| Compound | Symmetry | Theory | Result |
|---|---|---|---|
| Cs₂Pd₄U₆S₁₇ | P4/mnc, tetragonal | DFT-HSE06 | calculated Eg 1.7 eV |
| C₈H₈O₃S | P2₁/c, monoclinic | DFT-r2SCAN | band gap Eg neglecting spin-orbit coupling (r2SCAN) 3.06 eV |
| orthorhombic ZnSnN₂ | Pna2₁, orthorhombic | DFT-r2SCAN | incompressibility 151 GPa |
| CaFeF5 | P21/c | r2SCAN+U | total magnetic moment per atom 0.0 μB/atom |
| CaRhIn | P6̄2m, hexagonal | DFT-r2SCAN | intraband plasma frequency 3.95 eV; √⟨v_F²⟩ 5.17 ×10⁵ m/s; bulk resistivity × electron mean free path 17.5 ×10⁻¹⁶ Ω m²; min. plasma freq. 3.48 eV; max. plasma freq. 4.16 eV; ρ0λ along the best axis 16.7 ×10⁻¹⁶ Ω m² |
| Mg6CuSi | Amm2 | DFT-r2SCAN | atomic volume 20 A^3/atom |
| Ca₃La₃(BO₃)₅ | P6₃mc, hexagonal | DFT-r2SCAN | average Ca Bader charge 1.60 e; average La Bader charge 2.24 e; average B Bader charge 2.41 e; average O Bader charge -1.57 e |
| PbH4Se | Cmcm | r2SCAN+rVV10 | calculated lowest direct bandgap including spin-orbit interaction 1.98 eV |